DFT results

## Al3C in P1
DFT (r2SCAN) results
volumetric mass density: 2.79 g/cm3
E_hull (compound itself excluded from the hull): 79 meV/atom
energy of cohesion: 4.65 eV/atom
density of states at the Fermi level: 0.16 per eV per atom

## calcium manganese iron oxide CaMn₂Fe₁₄O₂₄ in C2/m, monoclinic
r²SCAN+U results
volumetric mass density: 4.70 g/cm3
E_hull (compound itself excluded from the hull): 54 meV/atom

## MgVBe₂ intermetallic in P4/mmm, tetragonal
DFT (r2SCAN) results
largest atomic magnetic moment: 1.48 Bohr magnetons
μ_0M: 0.00 T
absolute spin polarisation at the Fermi level: 0.00 %
energy advantage of parallel spin alignment over the best alternative arrangement: -17 meV per magnetic atom

## nickel copper silicide Ni₂CuSi₂ in Cmcm, orthorhombic
DFT (r2SCAN) results
volumetric mass density: 6.80 g/cm3
E_hull (compound itself excluded from the hull): 81 meV/atom
energy of cohesion: 4.81 eV/atom
density of states at the Fermi level: 0.35 per eV per atom